DFT results

Calculations on a BaCa2Sn(001) slab (Cmcm) (film thickness 9.0 Å) with rev-vdW-DF2 (remark: doubtful: it includes the strain energy of another functional's geometry) yield a surface energy σ of 0.64 J m-2.
Calculations on Zn replacing Fe (site 6 of 7) in MnFe7Pt3Ni3 (P4mm) (7.14% Zn-doped) with r2SCAN yield a density of states within about 0.4 eV of the Fermi energy of 0.637 states/eV per atom, a spin polarisation of the electronic states near the Fermi level of -55.29 %, a total spin magnetic moment of the cell of 52.83 μ_B and a highest spin magnetic moment among all atomic sites of 3.541 μ_B.
Calculations on 2H-WSe2 (P6_3/mmc) with LDA (VWN) yield a calculated widest gap in the density of states around EF of 0.942 eV and a calculated energy of the lowest unoccupied state relative to the highest occupied state of 0.942 eV. As measured, it has a band gap of 1.21 eV (indirect, bulk).
Calculations on a neutral La vacancy in La3Ru2 (R-3c) (30 atoms per supercell) with HSE06 yield a density of states within about 0.4 eV of the Fermi energy of 0.485 states/eV per atom.
With LDA, we obtain for the (100) surface of Sr2Ti2As2OF2 (I4/mmm) (6.0 Å film) a density of states within about 0.2 eV of the Fermi energy of 0.678 states/eV per atom.
Calculations on ZrVN2 (P4/mmm) with r2SCAN (remark: doubtful: two programs disagree under PBEsol) yield a formation energy referenced to the Fm-3m phases of ZrN and VN of 16.46 meV/atom.
With r2SCAN, we obtain for WTi2VO8 (Cmmm) (remark: not the ground state) a volume per atom of 10.7 A^3/atom.
Calculations on a neutral C vacancy (site 2 of 3) in Ti3V2C5 (C2/m) (30 atoms per supercell) with r2SCAN yield a density of states within about 0.4 eV of the Fermi energy of 0.309 states/eV per atom.
With optPBE-vdW, we obtain for a MnFeAl2(110) slab (Fm-3m) (film thickness 6.1 Å) a work function φ of 4.81 eV.
With PBEsol, we obtain for FeGe2 (I4/mcm) a density of states within about 0.4 eV of the Fermi energy of 0.561 states/eV per atom, a spin polarisation of the electronic states near the Fermi level of -31.58 % and a highest spin magnetic moment among all atomic sites of 1.162 μ_B. Measurements on it find an ordered moment of 1 μB (for Fe, 4.2 K, approximate).
With HSE06, we obtain for the (101) surface of BaRuP (P4/nmm) (11.2 Å film) a work function φ of 3.13 eV.
With r²SCAN+SOC, we obtain for a Pd4Cu5(001) slab (Immm) (film thickness 10.6 Å) (remark: doubtful: it includes the strain energy of another functional's geometry) a surface energy σ of 1.75 J m-2.